Crystal	Symmetry	System	Functional	Remark	Result
4H-SiC	P63mc	P on Si's site next to Sc on Si's site, 4H polytype, charge +1, spin 1/2, on the quasi-cubic site of Si and the quasi-cubic site of Si, about C1 symmetry, nucleus: Si with 4 C at 1.86 to 1.88 Å, 1.86 Å from the atom with the most spin	PBEsol on HSE06 geometries	the isotropic part lacks core polarization	²⁹Si isotropic hyperfine coupling constant 14.2 MHz; anisotropic part b of the silicon-29 hyperfine interaction (where A∥ = a + 2b) -1.28 MHz
hydroxylated monoclinic HfO2(-111), with 2.3 terminal OH and 2.3 bridging OH per nm²	-	intact adsorbed MeNH2, coverage 0.76 per nm²	r2SCAN on r2SCAN+rVV10 geometries	-	adsorbate-induced VL shift vs. the surface before adsorption -0.46 eV
acetic acid adsorbed on InP(100)-(2×2), ending in P dimers with one H each	-	coverage 0.72 per nm², intact	ωB97M-V//r2SCAN+rVV10	not checked against measurements	adsorption energy, defined as E(adsorbate/surface) − E(surface) − E(free adsorbate) -0.76 eV
non-crystalline Ga-Zn oxide of metal composition Ga:Zn = 2:1	-	Zn atom (bonded to 4 O; 3.28 Å from the defect) at an O vacancy holding two H (charge +2; as one H on metal and a hydroxyl; the missing O was bonded to 2 Ga and 2 Zn; nearest metals Ga at 1.9 Å, Zn at 1.9 Å, Ga at 2.4 Å, Zn at 2.5 Å and Zn at 3.3 Å)	LAK on r2SCAN geometries	such values missed their lab check; a learned potential made the glass; the sign means little, as η is near 1	⁶⁷Zn NMR quadrupolar coupling parameter C_Q 16.9 MHz
monoclinic zirconium oxide	No. 14	calcium substituting for zirconium neighboring the oxygen vacancy (Ca_{Zr}–V_{O}), charge -1, spin 1/2, on the O site with 3 Zr at a mean 2.09 Å, about C1 symmetry, nucleus: Zr with 7 O at 2.06 to 2.27 Å, 3.4 Å from the atom with the most spin	r2SCAN on HSE06 geometries	hardly checked against measurements for such a metal; the orbital term is left out, and may be large; the isotropic part lacks core polarization; in a test radical the isotropic part was over 25% off the all-electron value	⁹¹Zr dipolar hyperfine term T (A∥ = a_iso + 2T) 0.45 MHz
clean Mo(100) surface after uptake of 10.1 Br atoms/nm²	-	0.79 nm² cell	rev-vdW-DF2//r2SCAN+rVV10	r2SCAN+rVV10 missed its lab check on level shifts; r2SCAN+rVV10's magnetism here may be an artefact	work function 4.77 eV; change in work function from the unmodified surface 0.42 eV
C dangling bond with three C back-bonds near the SiO₂-on-diamond(111) interface	-	0.9 Å into the diamond from interface 2	HSE	one site in one model; this method failed its lab check on Si and SiC	0/-1 CTL referenced to the VBM of amorphous SiO₂ 6.64 eV; (0/-1) charge transition level below the CBM of amorphous SiO₂ 0.83 eV
lone H adatom on the bare (010) face of NiSi (space group No. 62 in the Pnma setting, b shortest)	-	-	RPBE	not checked against measurements; probably depends on the cell's size; the thin slab distorts; the surface is metastable, as it has a lower form	Ead, free-atom reference (negative for exothermic adsorption) -2.719 eV